With r²SCANh, we obtain for triclinic Ba18AgN6F17 (P1) a net magnetization of 0.00 μ_B/atom. Calculations on ferroelectric orthorhombic ZrO2 with r²SCAN yield a net magnetization of 0.00 μ_B/atom. With r²SCAN, we obtain for tetragonal CoZnGa (P4/nmm) a net magnetization of 0.00 μ_B/atom. With HSE, we obtain for tetragonal ZnAl2SnAs4 (I-42m) a net magnetization of 0.00 μ_B/atom. Calculations on tetragonal TaMnGa2Al4 (P4/mmm) with r²SCAN yield a net magnetization of 0.24 μ_B/atom. With HSE, we obtain for Lu2Ti3O7S2 (Cmc21) a net magnetization of 0.00 μ_B/atom. Calculations on tetragonal Ca3MgCdO5 (I4mm) with r²SCAN yield a net magnetization of 0.00 μ_B/atom. With r²SCAN, we obtain for Zr15Co13Bi15 (R3m) a net magnetization of 0.00 μ_B/atom. With r²SCAN, we obtain for rhombohedral ScTa2C3 (R3m) a net magnetization of 0.00 μ_B/atom. Calculations on orthorhombic NaCd2ScHf2S8 (P2221) with r²SCAN+rVV10 yield a net magnetization of 0.00 μ_B/atom. With r²SCAN, we obtain for Ca4Ga7AlO16 (Pmn21) a net magnetization of 0.00 μ_B/atom. With r²SCAN, we obtain for hexagonal YSi3 (P-6m2) a net magnetization of 0.00 μ_B/atom. With SCAN, we obtain for HfWO4 (P21/c) a net magnetization of 0.00 μ_B/atom. Calculations on trigonal Sc8InSe6S6 (P-3m1) with r²SCAN yield a net magnetization of 0.00 μ_B/atom. Calculations on V3C2 (R-3c) with r²SCAN yield a net magnetization of 0.00 μ_B/atom. With r²SCAN+rVV10, we obtain for monoclinic NaAgAl2O4 (Pc) a net magnetization of 0.00 μ_B/atom. With r²SCAN, we obtain for triclinic Li8Sr3Ca3Si4N12 (P1) a net magnetization of 0.00 μ_B/atom. Calculations on monoclinic CuMn15Se15Br (Cm) with HSE yield a net magnetization of 0.16 μ_B/atom. Calculations on hexagonal Zr7Nb2N10 (P63/mmc) with GGA-PBEsol yield a net magnetization of 0.00 μ_B/atom. Calculations on Cu3S2 (P-421m) with r²SCAN (remark: the magnetic order is undecided) yield a net magnetization of 0.13 μ_B/atom. Calculations on monoclinic BaSc8As4Se6 (P2/m) with GGA-PBEsol yield a net magnetization of 0.00 μ_B/atom. Calculations on wolframite-type NiMoO4 (P2/c) with HSE yield a net magnetization of 0.00 μ_B/atom. Calculations on orthorhombic AlN (Pbca) with r²SCAN yield a net magnetization of 0.00 μ_B/atom. With r²SCAN, we obtain for orthorhombic LiTa2Se4 (Pmma) a net magnetization of 0.00 μ_B/atom. Calculations on Ca2Ir2O7 (Fd-3m) with r²SCAN yield a net magnetization of 0.08 μ_B/atom. With r²SCAN, we obtain for Pt3Ga2GeSi3 (Pmmn) a net magnetization of 0.00 μ_B/atom. With r²SCAN, we obtain for orthorhombic La2ThScNi4 (Pmm2) a net magnetization of 0.00 μ_B/atom. Calculations on hexagonal NdBe2BN3H (P-62c) with r²SCAN (remark: 4f moments left out) yield a net magnetization of 0.00 μ_B/atom. With r²SCAN, we obtain for Hf6Os4Au3 (I4/mmm) a net magnetization of 0.00 μ_B/atom. Calculations on rhombohedral Y3Zr7Pt7Au3Pb7Sn3 (R3m) with r²SCAN+rVV10 yield a net magnetization of 0.00 μ_B/atom. Calculations on orthorhombic Co5Ir4 (Cmcm) with r²SCAN yield a net magnetization of 0.00 μ_B/atom. Calculations on CuMgTeSe3O10 (P1) with r²SCAN+U+rVV10 yield a net magnetization of 0.00 μ_B/atom.